{"compound": "CuMg30AlO32", "space_group": "P4/mmm, no. 123", "method": "r2SCAN meta-GGA", "lattice thermal conductivity along the a axis at 300 K from the Boltzmann transport equation with r2SCAN [W/m-K]": 21.62, "BTE-calculated b-direction phonon thermal conductivity κph at 300 K in r2SCAN [W/m-K]": 21.62, "c-axis lattice thermal conductivity at 300 K from the Boltzmann transport equation with r2SCAN [W/m-K]": 20.13, "Λ50 at 300 K (phonon BTE, r2SCAN) [nm]": 133.5, "isotope-pure κph at T = 300 K, averaged over directions (BTE, r2SCAN) [W/m-K]": 21.84, "four-phonon (4ph) share of scattering among the phonons responsible for heat transport at 300 K from the Peierls–Boltzmann equation in r2SCAN [%]": 6.0}
{"compound": "ZrCu3", "space_group": "Pmmn, no. 59", "method": "r2SCAN meta-GGA", "majority-minus-minority spin polarisation of the current [%]": 0.00, "minimum plasma energy ħω_p over all directions [eV]": 3.40, "maximum directional plasma frequency ωp,max [eV]": 4.81, "ρ × λ [10⁻¹⁶ Ω m²]": 12.2, "ρλ along the best axis [10⁻¹⁶ Ω m²]": 9.0, "resistivity times electron mean free path along the axis where the product is largest [10⁻¹⁶ Ω m²]": 17.5}
{"compound": "Hf2TiO6", "space_group": "C2/c", "system": "(31-1) surface", "method": "r2SCAN meta-GGA", "surface energy γ [J/m^2]": 1.0}
{"compound": "BiCuTe2", "space_group": "P3m1, no. 156", "system": "(01-12) surface", "method": "r²SCAN+rVV10", "surface energy γ [J/m^2]": 0.4}
{"compound": "ordered Hf0.875Ti0.125O2", "space_group": "P1, no. 1", "system": "(100) surface", "method": "r2SCAN meta-GGA", "surface energy γ [J/m^2]": 1.4}
{"compound": "CrTiVSe4", "space_group": "Cm, no. 8", "method": "HSE06 hybrid DFT", "theoretical minimum direct band gap [eV]": 1.38}
{"compound": "ordered MgSn0.5Si0.5As2", "space_group": "I-4, no. 82", "method": "r²SCAN+rVV10", "calculated density [g/cm³]": 4.08, "energy relative to the most stable decomposition products [meV/atom]": 3, "cohesion energy [eV atom⁻¹]": 3.42}
{"compound": "Zn2SiO4-III", "space_group": "Pnma", "method": "HSE06, of the electrons alone, at long wavelengths", "optical anisotropy Δn": 0.013, "index of refraction (n)": 1.684, "experiment": "Zn2SiO4 (willemite, R-3): size of the birefringence = 0.03 (at 589 nm), refractive index = 1.691 (at 589 nm)"}
{"compound": "Mg3Ga2S6", "space_group": "R3, no. 146", "method": "r2SCAN meta-GGA", "mean atomic volume [Å³ per atom]": 23}
{"compound": "MnPdTeO6", "space_group": "P-31c, no. 163", "system": "gap: HSE06, wavelength: 589, thickness: 200", "method": "an independent-particle absorption spectrum (r²SCAN+U, shifted to HSE06's gap)", "theoretical energy of the absorption threshold above the fundamental gap [eV]": 0.03, "refractive index at a wavelength of 589 nm": 2.79, "birefringence at 589 nm": 0.310}
{"compound": "monoclinic double perovskite Sr2CaMoO6", "system": "(111) surface", "method": "r2SCAN meta-GGA", "ionization potential (IP) [eV]": 5.5}
{"compound": "Al(IO3)3", "space_group": "P63, no. 173", "method": "r²SCAN, of the electrons alone, at long wavelengths", "optical anisotropy Δn": 0.089, "index of refraction (n)": 1.941}